{"formula": "Ba3Sc4O9", "sg": "P63/m", "xc": "HSE06", "average volume per atom [Å³ per atom]": 15}
{"formula": "PbAuScO5", "sg": "P4212", "case": "spin-restricted", "xc": "r2SCAN+rVV10", "theoretical density [g/cm^3]": 9.40, "cohesive energy of the solid [eV/atom]": 4.80, "total DOS at the Fermi energy [per eV per atom]": 0.036}
{"formula": "Sr4CoFeN4", "sg": "P21/m", "xc": "r2SCAN", "average volume per atom [Å³ per atom]": 18}
{"formula": "ScAlTiO5", "sg": "P-1", "xc": "r2SCAN", "enthalpy of formation [eV/atom]": -3.4}
{"formula": "AgGeSiTe4", "sg": "C2/c", "xc": "r2SCAN+rVV10", "theoretical density [g/cm^3]": 5.43, "formation energy with respect to competing phases [meV per atom]": 12, "cohesive energy of the solid [eV/atom]": 3.21}
{"formula": "ScBi3As4", "sg": "Pmn21", "xc": "r2SCAN+rVV10", "theoretical density [g/cm^3]": 7.90, "formation energy with respect to competing phases [meV per atom]": 95, "cohesive energy of the solid [eV/atom]": 3.35, "total DOS at the Fermi energy [per eV per atom]": 0.02}
{"formula": "Na3CaY3Te7", "sg": "R3m", "xc": "HSE06", "calculated band-gap energy [eV]": 1.0}
{"formula": "TaNb2C3", "sg": "C2/m", "xc": "r2SCAN", "average volume per atom [Å³ per atom]": 11}
{"formula": "Ta3Mn3C", "sg": "Fd-3m", "xc": "PBEsol", "shear modulus G [GPa]": 150, "Young's modulus (Y) [GPa]": 379}
{"formula": "WFeBi2", "sg": "P-3m1", "xc": "r2SCAN+rVV10", "enthalpy of formation [eV/atom]": 0.8}
{"formula": "Sr2ZnO2(SeO4)", "sg": "P1", "xc": "r2SCAN", "average volume per atom [Å³ per atom]": 15}
{"formula": "Ni6Ir", "sg": "R-3", "xc": "r2SCAN", "calculated band-gap energy [eV]": 0.0}
{"formula": "BaCu2S2", "sg": "I41/amd", "case": "light: 405, lifetime: 1, gap: HSE06, bands: semilocal", "expt.": "BaCu2S2 (α, Pnma): band gap 2.3 eV", "xc": "HSE06, with r2SCAN's spin-orbit correction", "calculated cell absorber E_g [eV]": 2.71}
{"formula": "FeCrO3", "sg": "R-3", "xc": "r2SCAN+U", "magnetization M [Bohr magnetons per atom]": 0.4}
{"formula": "LaSc2NbS6", "sg": "P-1", "case": "spin-restricted", "xc": "r2SCAN+rVV10", "enthalpy of formation [eV/atom]": -2.0}
{"formula": "CoGe2Se6", "sg": "C2/m", "xc": "r2SCAN+rVV10", "maximum atomic magnetic moment μ_max [Bohr magnetons]": 0.30, "saturation magnetization [T]": 0.00, "energetic preference for ferromagnetism over the lowest-lying alternative ordering [meV per magnetic atom]": -9.8}
{"formula": "Nb2MoTe4", "sg": "P63/m", "xc": "PET-MAD, harmonic, on a structure that the potential relaxed and DFT didn't", "lowest Γ-point optical phonon frequency from a machine-learned potential (negative if imaginary) [cm^-1]": 50, "maximum phonon frequency at Γ from a machine-learned interatomic potential (no NAC) [cm^-1]": 249, "phonon ω_min over cell-doubling q (ML potential, < 0 if imaginary) [cm^-1]": 26, "imaginary soft-mode frequency from an ML potential (most negative value, 0 if none) [cm^-1]": 0, "maximum phonon frequency (machine-learning potential) [cm^-1]": 249, "average phonon frequency from a machine-learning interatomic potential [cm^-1]": 147}
{"formula": "Mn2MoIn", "sg": "Fm-3m", "xc": "PBEsol", "magnetization M [Bohr magnetons per atom]": 0.2}
{"formula": "V5Tc5O24", "sg": "C2", "case": "transition: Curie", "xc": "HSE06 fit to orders", "mean-field Curie temperature from HSE06 energy mapping [K]": 220, "Curie-Weiss temperature from HSE06 energy mapping [K]": -338, "magnon band width W_mag (HSE06 fit to spin configurations) [meV]": 48}
{"formula": "NiSiO4", "sg": "Cmcm", "xc": "r2SCAN+U", "magnetization M [Bohr magnetons per atom]": 0.2}
{"formula": "SnS (tin(II) sulfide)", "sg": "P213", "expt.": "SnS (Pnma): band gap 1.06 eV (single crystal, 300 K, indirect, XPS and IPES)", "xc": "HSE06", "calculated band-gap energy [eV]": 2.1}
{"formula": "Hf2Ta4W6Si", "sg": "R-3m", "xc": "r2SCAN", "theoretical density [g/cm^3]": 16.18, "formation energy with respect to competing phases [meV per atom]": 127, "cohesive energy of the solid [eV/atom]": 7.61, "total DOS at the Fermi energy [per eV per atom]": 0.63}
{"formula": "BaRuF5", "sg": "P212121", "case": "gap: HSE06, wavelength: 589, thickness: 500", "xc": "r2SCAN with independent particles and HSE06's gap, at long wavelengths", "n(0) (IPA)": 1.71, "long-wavelength birefringence in the independent-particle approximation": 0.063}
{"formula": "Zr2Ir3Pt3", "sg": "Pmmm", "xc": "r2SCAN", "shear modulus G [GPa]": 148, "Young's modulus (Y) [GPa]": 374}